First-principles data

| crystal | space group | case | theory | remark | result | experiment |
|---|---|---|---|---|---|---|
| Sb2Te3 | - | neutral Sb-on-Te antisite (3-fold site) in a sheet, 35-atom cell | DFT-HSE06 | - | calculated max. energy gap near EF 0.799 eV; calculated highest occupied to lowest unoccupied eigenvalue gap 0.000 eV; maximum site-projected spin moment 0.071 μ_B | - |
| ordered AlP₀.₅As₀.₅ | R3m | -1% biaxial strain in the (0001) plane ({111} of the parent cubic lattice) | DFT-PBEsol | - | calculated max. energy gap near EF 1.155 eV; calculated highest occupied to lowest unoccupied eigenvalue gap 1.155 eV | - |
| ordered Cd₀.₅Mg₀.₅S₀.₅Se₀.₅ | P3m1 | In_Cd, 1 in every 9 substituted | DFT-HSE06 | - | calculated max. energy gap near EF 1.947 eV; calculated highest occupied to lowest unoccupied eigenvalue gap 0.000 eV | - |
| CuAlSi₂O₆ | C2/c | Hg_Al, 1 in every 4 substituted | B3LYP | - | calculated max. energy gap near EF 2.390 eV; calculated highest occupied to lowest unoccupied eigenvalue gap 0.000 eV; total spin moment per cell 1 μ_B; maximum site-projected spin moment 0.418 μ_B | - |
| ordered In₀.₇₅Ga₀.₂₅Se | P3m1 | Ga_Se⁰ (site 2 of 4), supercell size: 32 atoms | r2SCAN+D3(BJ) | doubtful: the moment doesn't fit the electron count, so bands are partly filled on this k-mesh | calculated max. energy gap near EF 0.206 eV; calculated highest occupied to lowest unoccupied eigenvalue gap 0.000 eV | - |
| AcCl₃ | P6₃/m | Sr_Ac, 25% Sr doping | optB88-vdW | doubtful: the moment doesn't fit the electron count, so bands are partly filled on this k-mesh | calculated max. energy gap near EF 5.201 eV; calculated highest occupied to lowest unoccupied eigenvalue gap 0.000 eV | - |
| Rh2O3(III)-type In₂O₃ | - | - | HSE06@PBE | - | calculated max. energy gap near EF 2.573 eV; calculated highest occupied to lowest unoccupied eigenvalue gap 2.573 eV | In2O3 (Ia-3): optical gap = 3.75 eV (direct, undoped) |
| molybdenite (MoS₂) | P6₃/mmc | Liᵢ⁰, supercell size: 24 atoms | r2SCAN+rVV10 | - | calculated max. energy gap near EF 0.917 eV; calculated highest occupied to lowest unoccupied eigenvalue gap 0.000 eV | - |
| Na₂Cd₃S₄ | P4̄3m | Naᵢ⁰, supercell size: 36 atoms | DFT-PBE | - | calculated max. energy gap near EF 1.397 eV; calculated highest occupied to lowest unoccupied eigenvalue gap 0.000 eV | - |
| ScGaAlN₃ | Imm2 | - | DFT-HSE06 | - | calculated max. energy gap near EF 2.940 eV; calculated highest occupied to lowest unoccupied eigenvalue gap 2.940 eV | - |
| Pb₃ZrTi₂O₉ | P4mm | V_Ti⁰ (site 2 of 2), supercell size: 30 atoms | r2SCAN+rVV10 | doubtful: the moment doesn't fit the electron count, so bands are partly filled on this k-mesh | calculated max. energy gap near EF 0.296 eV; calculated highest occupied to lowest unoccupied eigenvalue gap 0.000 eV | - |
| InAl₂N₃ | P3m1 | Ga_Al (site 3 of 4), 1 in every 12 substituted | DFT-PBE | - | calculated max. energy gap near EF 0.576 eV; calculated highest occupied to lowest unoccupied eigenvalue gap 0.576 eV | - |